DFT results

α-Al2O3, (V_Al + Ga_Al) complex, charge 0, spin 3/2, about C1 symmetry, nucleus: O with 3 Al at 1.85 to 2.06 Å and 1 Ga at 2.05 Å, 2.34 Å from the atom with the most spin by HSE06 hybrid DFT (remark: a state with opposed spins is lower; the ground state is unsure) → oxygen-17 hyperfine interaction tensor eigenvalue closest to zero -2.45 MHz, ¹⁷O principal hyperfine coupling constant (middle by magnitude) -2.55 MHz, ¹⁷O HFC principal value Aii (greatest in magnitude) -26.7 MHz, core-polarization contribution to the ¹⁷O isotropic hyperfine coupling constant 6.63 MHz
monoclinic HfO2 (P21/c), Ba on Hf's site, charge -1, spin 1/2, about C1 symmetry, nucleus: O with 2 Hf at 2.00 to 2.06 Å, 1 O at 2.04 Å and 1 Ba at 2.45 Å, 2.04 Å from the atom with the most spin by HSE06 hybrid DFT (remark: this charge is never the stable one) → oxygen-17 hyperfine interaction tensor eigenvalue closest to zero 6.74 MHz, ¹⁷O principal hyperfine coupling constant (middle by magnitude) 8.45 MHz, ¹⁷O HFC principal value Aii (greatest in magnitude) -212 MHz, core-polarization contribution to the ¹⁷O isotropic hyperfine coupling constant 62.8 MHz
monoclinic O2Zr (P2_1/c, #14), (V_O + Cl_O) complex, charge 0, spin 1/2, on the O site with 3 Zr at a mean 2.09 Å and the O site with 3 Zr at a mean 2.09 Å, about C1 symmetry, nucleus: O with 4 Zr at 2.14 to 2.27 Å, 3.78 Å from the atom with the most spin by HSE06 hybrid DFT → oxygen-17 hyperfine interaction tensor eigenvalue closest to zero 0.78 MHz, ¹⁷O principal hyperfine coupling constant (middle by magnitude) 0.96 MHz, ¹⁷O HFC principal value Aii (greatest in magnitude) -6.39 MHz, core-polarization contribution to the ¹⁷O isotropic hyperfine coupling constant 1.55 MHz
MgO, (Li_Mg + B_Mg) complex, charge +1, spin 1/2, about Cs symmetry, nucleus: O with 5 Mg at 2.13 to 2.20 Å, with the most spin by HSE06 hybrid DFT (remark: HSE06, which gave the structure, may spread the hole too far) → oxygen-17 hyperfine interaction tensor eigenvalue closest to zero 71.6 MHz, ¹⁷O principal hyperfine coupling constant (middle by magnitude) 71.7 MHz, ¹⁷O HFC principal value Aii (greatest in magnitude) -270 MHz, core-polarization contribution to the ¹⁷O isotropic hyperfine coupling constant 95.6 MHz
α-quartz O2Si (P3_221, #154), (Cu_i + Ga_Si) complex, charge +1, spin 1/2, about C1 symmetry, nucleus: O with 1 Si at 1.64 Å, 1 Ga at 1.90 Å and 1 Cu at 1.97 Å, 1.97 Å from the atom with the most spin by HSE06 hybrid DFT → oxygen-17 hyperfine interaction tensor eigenvalue closest to zero -33.5 MHz, ¹⁷O principal hyperfine coupling constant (middle by magnitude) -33.6 MHz, ¹⁷O HFC principal value Aii (greatest in magnitude) -75.4 MHz, core-polarization contribution to the ¹⁷O isotropic hyperfine coupling constant 10.4 MHz
HfO4Zr (Pc, #7), Rh_Hf defect, polar orthorhombic phase, Hf and Zr in alternate (001) planes, charge -2, spin 1/2, about C1 symmetry, nucleus: O with 1 Hf at 2.13 Å, 1 Rh at 2.13 Å and 2 Zr at 2.15 to 2.22 Å, 2.13 Å from the atom with the most spin by HSE06 hybrid DFT → oxygen-17 hyperfine interaction tensor eigenvalue closest to zero -8.47 MHz, ¹⁷O principal hyperfine coupling constant (middle by magnitude) -8.73 MHz, ¹⁷O HFC principal value Aii (greatest in magnitude) -13.6 MHz, core-polarization contribution to the ¹⁷O isotropic hyperfine coupling constant 0.53 MHz